Computed values

When interstitial-type H defect near the boundary of non-crystalline Hf0.5Zr0.5O2 on non-crystalline SiO2 (distance to interface 1 = 1.3 Å, in a-SiO2, CN(O) = 1 at q = +1, CN(Si) = 1 at q = -1) is calculated with r2SCAN (remark: one site in one model; its depth differs with its charge; the same calculation in HSE06 missed its lab check), the +1/-1 CTL referenced to the VBM of amorphous Hf0.5Zr0.5O2 is 2.96 eV.